{"formula": "O dangling bond (backed by one Ge) with F in place of the O near the interface of GeO2 on Ge(001) (model 2)", "case": "4.3 Å from interface 2 on the amorphous GeO₂ side", "xc": "r2SCAN meta-GGA", "remark": "one site in one model; not checked against measurements", "reaction energy for passivation exchanging atoms with gas-phase F₂ and O₂, Fermi level at mid-gap of Ge, exothermic negative [eV]": -2.07}
{"formula": "O dangling bond (backed by one Si) with F in place of the O near the interface of SiO2 on Si(001) (model 2)", "case": "3.8 Å from interface 2 on the amorphous SiO₂ side", "xc": "r2SCAN meta-GGA", "remark": "one site in one model; its depth differs with its charge; not checked against measurements", "reaction energy for passivation exchanging atoms with gas-phase F₂ and O₂, Fermi level at mid-gap of Si, exothermic negative [eV]": -2.78}
{"formula": "O dangling bond (backed by two Hf) with F in place of the O near the interface of amorphous HfO2 on monolayer WS2", "case": "1.5 Å from interface 2 on the amorphous HfO₂ side", "xc": "r²SCAN+rVV10", "remark": "one site in one model; not checked against measurements", "passivation reaction energy (negative if exothermic) exchanging atoms with F2 molecules and O2 molecules (Fermi level at mid-gap of monolayer WS2) [eV]": -2.18}